{"compound": "CDyRh3", "space_group": "Pm-3m, #221", "system": "hole-type charge carriers", "method": "r²SCAN + SOC", "remark": "The undoped crystal's own electrons and holes change the coefficient by 10 μV/K or more up to 10²⁰ per cm³ at 300 K, up to 10²⁰ at 600 K and up to 10²¹ at 900 K, and the second set's often at heavier doping and lower temperature too. Those values, of which some even have their sign reversed, hang on the overlap, and on giving electrons and holes the same relaxation time. r2SCAN can close a real gap. In the DFT code and without spin-orbit coupling, HSE06 gives these bands no gap", "Seebeck coefficient at 300 K (doping 1e+18 per cm³) [μV/K]": -10, "Seebeck coefficient at 300 K (doping 1e+19 per cm³) [μV/K]": -10, "Seebeck coefficient at 300 K (doping 1e+20 per cm³) [μV/K]": -9, "Seebeck coefficient at 300 K (doping 1e+21 per cm³) [μV/K]": 17}
{"compound": "CaSb2Te4", "space_group": "R-3m, #166", "system": "calculated at 300 K", "method": "r²SCAN+rVV10", "median speed (heat carriers along the best direction) [km/s]": 1.2, "median lifetime (heat carriers along the best direction) [ps]": 12}
{"compound": "NaNdS2", "space_group": "R-3m", "system": "electrons", "method": "r²SCAN + SOC", "Seebeck coefficient at 300 K (doping 1e+18 per cm³) [μV/K]": -531, "Seebeck coefficient at 300 K (doping 1e+19 per cm³) [μV/K]": -334, "Seebeck coefficient at 300 K (doping 1e+20 per cm³) [μV/K]": -152, "Seebeck coefficient at 300 K (doping 1e+21 per cm³) [μV/K]": -42}
{"compound": "Ga4MnSe8Zn", "space_group": "C2, #5", "method": "r²SCAN+rVV10 and PBEsol+U", "remark": "signs depend on the cell's orientation", "piezoelectric stress coefficient (e14) [C/m²]": 0.02, "piezoelectric stress coefficient (e16) [C/m²]": 0.07, "piezoelectric stress coefficient (e21) [C/m²]": 0.11, "piezoelectric stress coefficient (e22) [C/m²]": 0.00, "piezoelectric stress coefficient (e23) [C/m²]": -0.11, "piezoelectric stress coefficient (e25) [C/m²]": 0.00}
{"compound": "AgCuGeHgS4", "space_group": "I-4, #82", "method": "r2SCAN", "remark": "without LO-TO splitting", "top optical phonon [cm⁻¹]": 366}
{"compound": "ZrS2 (zirconium disulphide)", "space_group": "P6_3mc, #186", "method": "r²SCAN+rVV10 and r²SCAN", "strongest Raman line [cm-1]": 322, "strongest Raman line percent of area": 67, "strongest Raman line efficiency [×10⁻⁹ per cm per sr]": 2700, "total Raman efficiency [×10⁻⁹ per cm per sr]": 4000, "mean electronic permittivity": 7.86, "lab value": "ZrS2 (CdI2 type, P-3m1): electronic permittivity 9.23 (in the basal plane, 298 K, infrared reflectance)"}
{"compound": "O7Sc3V", "space_group": "C222_1, #20", "system": "electrons as charge carriers", "method": "r²SCAN + SOC", "Seebeck coefficient at 600 K (doping 1e+18 per cm³) [μV/K]": -728, "Seebeck coefficient at 600 K (doping 1e+19 per cm³) [μV/K]": -530, "Seebeck coefficient at 600 K (doping 1e+20 per cm³) [μV/K]": -334, "Seebeck coefficient at 600 K (doping 1e+21 per cm³) [μV/K]": -156}
{"compound": "BaCaZnSb2", "space_group": "Cmc21", "method": "r²SCAN+rVV10", "highest phonon frequency [cm-1]": 233, "highest longitudinal phonon frequency at gamma [cm-1]": 233, "mean phonon frequency [cm-1]": 115, "Debye temperature of the mean phonon frequency [K]": 221, "widest phonon gap [cm-1]": 0, "zero point energy [meV/atom]": 21.5}
{"compound": "CuPN2", "space_group": "I-42d", "system": "at 300 K", "method": "r2SCAN", "lattice thermal conductivity (a) [W/(m K)]": 14, "lattice thermal conductivity (b) [W/(m K)]": 14, "lattice thermal conductivity (c) [W/(m K)]": 17}
{"compound": "Zn3(AsO4)2 (trizinc diarsenate)", "space_group": "P2_1/c, #14", "method": "r2SCAN", "mean on site force constant (Zn) [N/m]": 159, "mean on site force constant (As) [N/m]": 784, "mean on site force constant (O) [N/m]": 268}
{"compound": "Ga2O5Ti", "space_group": "C2/c, #15", "system": "electrons as charge carriers", "method": "r²SCAN + SOC", "Seebeck coefficient at 600 K (doping 1e+18 per cm³) [μV/K]": -695, "Seebeck coefficient at 600 K (doping 1e+19 per cm³) [μV/K]": -497, "Seebeck coefficient at 600 K (doping 1e+20 per cm³) [μV/K]": -299, "Seebeck coefficient at 600 K (doping 1e+21 per cm³) [μV/K]": -107}
{"compound": "MgAgAs-type LuNiSb", "method": "r²SCAN + SOC", "remark": "The undoped crystal's own electrons and holes change the coefficient by 10 μV/K or more up to 10¹⁸ per cm³ at 300 K, up to 10¹⁹ at 600 K and up to 10²⁰ at 900 K, and the second set's often at heavier doping and lower temperature too. Those values hang on the gap, and on giving electrons and holes the same relaxation time. HSE06 gives these bands a gap of 0.31 eV", "undoped carriers of each sign (300 K) [per cm³]": 1.4e+17, "undoped carriers of each sign (600 K) [per cm³]": 6.7e+18, "undoped carriers of each sign (900 K) [per cm³]": 3.1e+19}